Calculated properties

compound  system  method  remark  C_Q(⁶⁷Zn) [MHz]  EFG tensor asymmetry
non-crystalline InGaZnO$_4$  Zn atom (bonded to 4 O; 3.28 Å from the defect) at interstitial H (charge -1; as H on metal; nearest metals In at 1.9 Å, In at 2.0 Å, Zn at 3.3 Å, Zn at 3.3 Å and Ga at 3.3 Å)  r²SCAN  such values missed their lab check; a learned potential made the glass; usually not the lowest form at this charge; the sign means little, as η is near 1  -8.9  0.97